First-principles data

Calculations on tetragonal Li2MgSnSe4 [I-4, No. 82] with AM05 (remark: doubtful: it includes the strain energy of another functional's geometry) yield a ΔE_f of -0.91 eV atom⁻¹.
Calculations on rhombohedral Ag2F3 [R-3c, No. 167] (initial space group R-3c) with DFT-r2SCAN yield a ΔE_f of -1.23 eV atom⁻¹.
Calculations on orthorhombic Fe5Pt4Mn [Pmmm, No. 47] with DFT-PBEsol yield a ΔE_f of -0.09 eV atom⁻¹.
With rSCAN, we obtain for LaYGeN2O2 [P3m1] (remark: doubtful: it includes the strain energy of another functional's geometry) a ΔE_f of -1.91 eV atom⁻¹.
With PET-OMat-S (machine-learned potential), we obtain for monoclinic PbCd2Se3 [P21/m, No. 11] a ΔE_f of -0.46 eV atom⁻¹.
Calculations on Ca6SnSiO2 [P4/mmm] with SevenNet-l3i5 (machine-learned potential) yield a ΔE_f of -1.55 eV atom⁻¹.
With DFT-PBEsol, we obtain for Y3Se2 [R-3m] a ΔE_f of -1.47 eV atom⁻¹.
Calculations on cubic K3AlF6 [Fm-3m, No. 225] (relaxed from Immm) with PET-MAD-S 1.6+D3(BJ) (machine-learned potential) yield a ΔE_f of -3.48 eV atom⁻¹. As measured, K3AlF6 (I41/a) has a formation enthalpy of -3358.1 kJ/mol, or -3.4804 eV/atom.
With r2SCAN+D3(BJ), we obtain for ZnSe [Fm-3m] a ΔE_f of -0.54 eV atom⁻¹. Experimentally, ZnSe (F-43m) has a formation enthalpy of -163 kJ/mol, or -0.846 eV/atom.
With DFT-PBEsol, we obtain for rhombohedral PbMoF6 [R-3m, No. 166] a ΔE_f of -2.36 eV atom⁻¹.
With mBEEF, we obtain for trigonal W2MoVTe8 [P3m1, No. 156] (remark: doubtful: it includes the strain energy of another functional's geometry) a ΔE_f of -0.20 eV atom⁻¹.
Calculations on cubic CaNbS3 [Pm-3m, No. 221] with DFT-r2SCAN yield a ΔE_f of -1.38 eV atom⁻¹.
With DFT-PBEsol, we obtain for tetragonal Ir3CuAl4 [I4/mmm, No. 139] (I4/mmm site ordering, fraction of unlike pairs = 42%) a ΔE_f of -0.75 eV atom⁻¹.
Calculations on hexagonal TiFeAs [P-62m, No. 189] with DFT-HSE06 (remark: doubtful: a missing or small moment may come from starting with too little spin, or none) yield a ΔE_f of -0.33 eV atom⁻¹.
With DFT (LDA), we obtain for tetragonal Ti6IrCu [I4/mmm, No. 139] (remark: doubtful: it includes the strain energy of another functional's geometry) a ΔE_f of -0.28 eV atom⁻¹.
With rSCAN, we obtain for cubic RhSi2 [Fm-3m, No. 225] a ΔE_f of -0.44 eV atom⁻¹.
With SG4, we obtain for tetragonal LiTaF6 [P42/mcm, No. 132] a ΔE_f of -3.08 eV atom⁻¹.
With MACE-MPA-0 (machine-learned potential), we obtain for orthorhombic Ti2Cr2CN3 [Cmm2, No. 35] a ΔE_f of -1.01 eV atom⁻¹.
With PET-OMat-S (machine-learned potential), we obtain for hexagonal Ti4AlSiC2 [P-6m2, No. 187] a ΔE_f of -0.78 eV atom⁻¹.
Calculations on tetragonal NbZn2Tl [P4/mmm, No. 123] with DFT (LDA) yield a ΔE_f of 0.05 eV atom⁻¹.
With MACE-MPA-0 (machine-learned potential), we obtain for orthorhombic Zr2FeRh [Cmmm, No. 65] a ΔE_f of -0.49 eV atom⁻¹.
Calculations on rhombohedral CaBi2TiO6 [R3, No. 146] with DFT-r2SCAN yield a ΔE_f of -2.34 eV atom⁻¹.
Calculations on trigonal PbMn5S6 [P3m1, No. 156] with DFT (LDA) (remark: doubtful: it includes the strain energy of another functional's geometry) yield a ΔE_f of -0.43 eV atom⁻¹.
With DFT-r2SCAN, we obtain for tetragonal BaPbHfNbO6 [P42/mmc, No. 131] a ΔE_f of -2.96 eV atom⁻¹.